When Ti5Nb [P6/mmm] is calculated with DFT (r2SCAN), the average volume per atom is 17 Å³/atom. We ran hybrid DFT (HSE06) on Sc2PSe [C2/m] and found that its D(E) averaged from about 0.4 eV below to about 0.4 eV above EF is 0.313 states/eV per atom and its highest phonon frequency at q = 0 for the cell used in the calculation is 310.8 cm-1. When Zn2Cd2SeTe3 [C2] is calculated with Stillinger-Weber (force field), the bulk modulus B0 is 53 GPa. When CoNi3Cu2Sn2 [Fmmm] is calculated with DFT-PBEsol, the minimum optical phonon frequency ω_min at the Γ point (imaginary modes negative) is 73.75 cm-1. When HfSnO4 [Cmmm] (at p = 9 GPa) is calculated with DFT-PBEsol, the average volume per atom is 12 Å³/atom. When Cu2InSnSb2 [R3m] is calculated with hybrid DFT (HSE06), the minimum optical phonon frequency ω_min at the Γ point (imaginary modes negative) is 52.63 cm-1. When InAl5N6 [P31m] is calculated with DFT (r2SCAN), the E_f is -1.4 eV per atom. We ran DFT (r2SCAN) on NaLiTlSb [R3m] (remark: doubtful: two programs disagree under PBEsol) and found that its lattice parameter c is 18.38 angstrom. We ran PBEsol+DMFT on TaMoCN [Pmn2_1] (lattice parameters set to TaNbCN values) and found that its largest lasting magnetic moment of any d shell in the paramagnetic regime is 0.073 μB, its largest instantaneous d-shell magnetic moment is 1.724 μB and its mass enhancement factor is 1.049. We ran r2SCAN+SOC on CdSnSiO5 [C2/c] (-1.6% [001] uniaxial strain) and found that its average volume per atom is 12 Å³/atom. When ZrSnTi2Te8 [C2/m] is calculated with HSE06+D3(BJ), the D(E) averaged from about 0.4 eV below to about 0.4 eV above EF is 0.301 states/eV per atom. When Sn3Ge2S10 [P-3m1] ((0001) plane strained biaxially by -2.4%) is calculated with rev-vdW-DF2, the strain energy is 11.94 meV atom⁻¹ and the average in-plane stress (tensile positive) is -3.817 GPa. We ran LDA+U on KNa2VO8 [I-42m] and found that its direction-averaged hole mass mh (harmonic mean) is 3.889 m0. We ran hybrid DFT (HSE06) on thortveitite-type scandium pyrogermanate [C2/m] ((100) plane strained biaxially by +0.75%) (remark: without LO-TO splitting) and found that its top zone-centre optical mode is 1036 cm-1. We ran PET-OMat-S (machine-learned potential) on Mo2Nb2CN3 [Pmm2] (remark: without LO-TO splitting) and found that its top zone-centre optical mode is 634 cm-1. When GaAlN2 [P3m1] is calculated with DFT (r2SCAN), the lattice parameter a is 3.145 angstrom, the lattice parameter c is 5.096 angstrom, the mass density is 4.743 g cm⁻³, the ⟨dNN⟩ is 1.906 angstrom, the shortest center-to-vertex distance in the Ga coordination polyhedron is 1.934 angstrom and the largest Ga–ligand distance in the first coordination shell is 1.966 angstrom. We ran PET-MAD-S 1.6 (machine-learned potential) on RbNaHgF6 [P312] and found that its minimum optical phonon frequency ω_min at the Γ point (imaginary modes negative) is 48.19 cm-1. We ran PBEsol+DMFT on TaVCSe2 [P3m1] and found that its largest lasting magnetic moment of any d shell in the paramagnetic regime is 0.068 μB, its largest instantaneous d-shell magnetic moment is 1.784 μB and its mass enhancement factor is 1.121. When Y3AlN [Pm-3m] is calculated with DFT (r2SCAN), the mass density is 4.713 g cm⁻³, the ⟨dNN⟩ is 2.582 angstrom, the lattice parameter a is 4.768 angstrom and the avg. NN distance at the Y site (2 neighbors) is 2.384 angstrom. When BaInSiH [P3m1] is calculated with DFT-PBEsol (remark: doubtful: two programs disagree under PBEsol), the direction-averaged hole mass mh (harmonic mean) is 0.509 m0. We ran DFT-PBEsol on wurtzite gallium(III) arsenide [P6_3mc] and found that its bulk modulus B0 is 70 GPa. When GaAs (F-43m) is measured, the bulk modulus is 75.5 GPa (300 K, adiabatic). When PtNiSi [P4/nmm] is calculated with DFT (r2SCAN), the average volume per atom is 13 Å³/atom. We ran AFQMC on NaLiBe2As2 [P-3m1] and found that its cohesive energy of the solid is 3.152 eV per atom. We ran PET-OMat-S (machine-learned potential) on Nb2PtPd [I4/mmm] and found that its shear modulus (VRH average) is 99.12 GPa, its aggregate Young's modulus Y (VRH) is 255.8 GPa, its single-crystal elastic constant C11 is 271.7 GPa, its single-crystal elastic constant C12 is 195.0 GPa, its single-crystal elastic constant C13 is 133.3 GPa and its single-crystal elastic constant C33 is 363.3 GPa.